BiZrO4 (P-1); r2SCAN; κph,a (300 K, r2SCAN BTE): 2.50 W/(m K); b-axis lattice thermal conductivity at room temperature from the Boltzmann transport equation with r2SCAN: 2.34 W/(m K); lattice thermal conductivity along the c axis at room temperature (BTE, r2SCAN): 2.19 W/(m K); r2SCAN BTE mean free path Λ50 at 50% thermal conductivity accumulation at room temperature: 20.7 nm; lattice contribution to the thermal conductivity at room temperature (directional average, single isotope per element, r2SCAN + BTE): 2.35 W/(m K); 4-phonon to total scattering rate ratio for heat-carrying modes (phonon BTE, r2SCAN, 300 K): 7.5 %
ordered Sr0.2Ca0.8O (C2/m); r2SCAN; κph,a (300 K, r2SCAN BTE): 7.68 W/(m K); b-axis lattice thermal conductivity at room temperature from the Boltzmann transport equation with r2SCAN: 9.58 W/(m K); lattice thermal conductivity along the c axis at room temperature (BTE, r2SCAN): 6.81 W/(m K); r2SCAN BTE mean free path Λ50 at 50% thermal conductivity accumulation at room temperature: 32.2 nm; lattice contribution to the thermal conductivity at room temperature (directional average, single isotope per element, r2SCAN + BTE): 7.76 W/(m K); 4-phonon to total scattering rate ratio for heat-carrying modes (phonon BTE, r2SCAN, 300 K): 7.4 %
Cu2ZnSiTeS3 (Cm); r2SCAN; κph,a (300 K, r2SCAN BTE): 6.54 W/(m K); b-axis lattice thermal conductivity at room temperature from the Boltzmann transport equation with r2SCAN: 5.10 W/(m K); lattice thermal conductivity along the c axis at room temperature (BTE, r2SCAN): 5.87 W/(m K); r2SCAN BTE mean free path Λ50 at 50% thermal conductivity accumulation at room temperature: 138.2 nm; lattice contribution to the thermal conductivity at room temperature (directional average, single isotope per element, r2SCAN + BTE): 5.77 W/(m K); r2SCAN four-phonon scattering fraction for heat-carrying modes at room temperature: 12.2 %
Mg6SeS5 (C2/m); r2SCAN; κph,a (300 K, r2SCAN BTE): 6.44 W/(m K); b-axis lattice thermal conductivity at room temperature from the Boltzmann transport equation with r2SCAN: 6.08 W/(m K); lattice thermal conductivity along the c axis at room temperature (BTE, r2SCAN): 6.49 W/(m K); r2SCAN BTE mean free path Λ50 at 50% thermal conductivity accumulation at room temperature: 41.4 nm; lattice contribution to the thermal conductivity at room temperature (directional average, single isotope per element, r2SCAN + BTE): 6.39 W/(m K); 4-phonon to total scattering rate ratio for heat-carrying modes (phonon BTE, r2SCAN, 300 K): 10.5 %